hexagonal AgLaAs [P-6m2] was studied in DFT-PBEsol, where its formation energy equals -0.83 eV per atom.
Within DFT (r2SCAN), monoclinic Zr4Ti2B3C [C2] (remark: without LO-TO splitting) is found to have a highest zone-center phonon frequency of 594 cm⁻¹.